Simulation summary

[r2SCAN] Sn4Y9S10 in No. 65: E_form = -1.90 eV/atom
[PBEsol] Be17Nb2 in No. 166, wavelength: 633, thickness: 10: mean absorption cross section per unit volume of a small sphere in water at wavelengths from 400 to 700 nm = 14.6 μm² per μm³, mean absorption cross section per unit volume of a small sphere in water at wavelengths from 700 to 1350 nm = 5.8 μm² per μm³, average interband ε_2 from 800 to 2500 nm = 34.8
[r2SCAN] MnCo3 in Fm-3m, (110) surface: surface energy per unit area = 2.28 J/m²
[r2SCAN] Cs2RbHf3Ge3SbO16 in Cmc21, (001) surface (remark: may be polar): surface energy per unit area = 0.87 J/m²